Calculated properties

Ni3Co4Ir in P3m1, (11-20) slab, film 6.3 angstroms in thickness by HSE12s (remark: doubtful: the cells may be in different spin or electronic states, so their differences needn't come from the stated change) -> magnetic moment 1.47 μB per atom
Pt3Fe2 in Fdd2, (100) slab, film 4.6 angstroms in thickness by HSEsol -> magnetic moment 1.61 μB per atom
MgZn2-type Cd2Ca, (10-10) slab, film 5.1 angstroms in thickness by r²SCAN -> mean distance to the nearest neighbour 3.063 Å, distance between the film's outermost nuclei 3.969 Å, shortest distance between two atoms 2.863 Å
InAlAsSb in Pmn21, (100) surface, 10.8 Å film by HSE12 (remark: doubtful: it includes the strain energy of another functional's geometry) -> surface energy 0.53 J/m²
WO3 in R-3c by DD-PBE0 -> calculated band gap 1.79 eV; vs lab value: WO3 (P21/c): band gap = 2.7 eV (indirect)
Zr4As3N in Pm-3m by GGA-PBEsol -> formation energy -0.97 eV per atom
Sc2GeS in R-3m, N_{S}, 1 in every 7 substituted by GGA-PBEsol -> density of states within about 0.4 eV of the Fermi level 0.436 states/eV per atom
CsCl-type PbLi, neutral Pb_{Li}, 32 atoms/cell by r²SCAN+rVV10 -> density of states within about 0.4 eV of the Fermi level 0.317 states/eV per atom